compound & symmetry & case & functional & remark & result \\
\hline
In$_5$N$_4$Sb & #160 & - & HSE06 & - & formation energy 0.16 eV per atom \\
Ba3HfO9SnZr & P3m1 & - & HSE06 & - & theoretical band gap 5.68 eV \\
Cu$_2$SbAsS$_8$ & #5 & lattice parameters set to Cu$_2$SbPS$_8$ values & r²SCAN+D3(BJ) & without LO-TO splitting & highest zone-center phonon frequency 465 cm⁻¹ \\
Si$_2$CGe & #115 & uniaxial [100] strain of -1.5% & HSE06 & - & volume 14.9 Å³ per atom \\
Cu$_2$HgSiSTe$_2$Se & #8 & - & HSE06 & - & volume 24.9 Å³ per atom \\
copper cadmium germanium sulfide & #121 & - & PBEsol & - & mean electron effective mass 0.08 electron masses \\
GeSi$_3$C$_4$ & #115 & uniaxial [001] strain of +3% & PBEsol & without LO-TO splitting & highest zone-center phonon frequency 881 cm⁻¹ \\
SiBiTe$_3$ & #162 & - & rVV10 & - & formation energy -0.16 eV per atom \\